Calculated properties

## anatase titanium dioxide [I4₁/amd], substitutional iron on the titanium site (Fe_Ti), total magnetic moment 4 μB for q = 0 and 5 μB for q = -1
HISS results
remark: such barriers missed their lab check, and real ones can be far lower
classical capture barrier from the configuration-coordinate curves (electron capture at charge 0): 0.67 eV
Marcus capture barrier (electron capture at charge 0): 0.79 eV

## Cl adatom on Si-terminated tetragonal WSi₂(112) at an initial O coverage of 14.5 nm⁻², A = 1.24 nm²
r²SCAN+rVV10//rev-vdW-DF2 results
remark: the same calculation in rev-vdW-DF2 missed its lab check on clean surfaces; the surface itself rearranges; the layer rearranges into a higher form than its reference, and a lower one may exist; the layer has a lower arrangement that the search missed; may include a further rebuilding of the surface
adsorption energy (negative if bound): -4.00 eV
change in adsorption energy from the clean surface (positive if weaker): -0.07 eV